DFT results

Crystal & Space group & Case & Theory & Remark & Result \\
\hline
Ti5MoC6 & C2/m & - & r2SCAN & - & cell parameter a 5.302 Å; lattice parameter b 9.188 Å; lattice parameter c 5.303 Å; volumetric mass density 5.554 g cm⁻³; mean NN distance 2.158 Å; lattice angle β of the conventional cell 109.4 ° \\
Co3Ni2 & R-3m & (11-20) surface, 4.9 Å film & PBEsol & - & mean NN distance 2.361 Å; height difference between the highest and lowest nuclei in the film 3.491 Å; shortest interatomic distance d_min 2.354 Å \\
Ba2ZnPAs & P21/m & - & PET-OMAD-S (machine-learned potential) & - & E_form -0.87 eV per atom \\
nickel(II) perrhenate & P-3m1 & two-dimensional crystal, 1 layer & rVV10 & - & hole effective mass m_h* harmonically averaged over directions 2.501 m_e; largest local spin magnetic moment μ_spin 1.626 μ_B \\
Ti6PtNiSi8 & Pm & neutral titanium-site vacancy (VTi) (site 3 of 6), 32-atom cell & r2SCAN & - & density of electronic states g(E) within roughly 0.4 eV on either side of the Fermi level 0.555 states/eV per atom \\
YRhF6 & R-3 & lead-for-rhodium substitution (PbRh), 1 in 4 & HSE06 & doubtful: it relaxed to a cell whose proportions differ from the given one's by over 8% & theoretical maximum bandgap in the neighbourhood of the Fermi energy 1.850 eV; theoretical energy separation between the highest filled and lowest empty states 1.078 eV; net spin magnetic moment per cell 1 μ_B; largest local spin magnetic moment μ_spin 0.280 μ_B \\
(110) La2OSe2 surface & Cmc21 & 4.0 Å film & HISS & - & theoretical minimum direct energy gap 2.920 eV \\
(110) PbSn2S2Se surface & Cmc21 & 17.0 Å film & PBEsol & doubtful: the cells may differ in a second way, such as a distortion that only some of them made, so their differences needn't come from the stated change & VBM depth below vacuum 4.52 eV \\